When RbCd4P2As (R-3m) ((0001) biaxial strain, ε = +0.5%) is calculated with MACE-MPA-0 (machine-learned potential), the lowest optical phonon at the zone centre (negative if imaginary) is 36.95 cm⁻¹.
When Y3HfZn4 (P4/mmm) is calculated with MACE-MPA-0 (machine-learned potential), the lowest optical phonon at the zone centre (negative if imaginary) is 47.87 cm⁻¹.
We ran PET-OMat-S (machine-learned potential) on Hg3ZnSe2Te2 (R3m) and found that its lowest optical phonon at the zone centre (negative if imaginary) is 18.76 cm⁻¹.
We ran r2SCAN on PbZnSnTe3 (Imm2) (on the lattice of PbCdSnTe3) and found that its lowest optical phonon at the zone centre (negative if imaginary) is -101.9 cm⁻¹.